DFT results

sodium magnesium zinc arsenide (Na$_2$MgZnAs$_2$) (P$\bar{4}$m2, tetragonal)
functional: r2SCAN
remark: doubtful: it includes the strain energy of another functional's geometry
energy of mixing from NaMgAs and NaZnAs in the P4/nmm structure: -9.668 meV/atom